Simulation summary

Formula, System, Functional, Remark, "2D stress along the metal-oxygen chain axis, positive if tensile [N/m]", "2D stress σ along the halide-bridged axis, positive for tension [N/m]"
1L-NbOI2 (NbOI2-type), "uniaxially strained by +4% along the M–O chains, halogen-bridged direction fixed, relaxation started from a polar structure", LDA, not checked against measurements, 3.72, 0.24